In$_{3}$MgSr$_{2}$ [Cm]; MACE-MPA-0 (machine-learned potential) (remark: without LO-TO splitting); highest Γ-point phonon frequency: 204 cm-1
C$_{3}$H$_{9}$ClGe [P2$_{1}$/m]; HSE06+BSE; binding energy of the lowest zero-momentum exciton: 1.930 eV; lowest bright exciton energy: 4.896 eV; 589 nm refractive index with excitonic contributions included: 1.725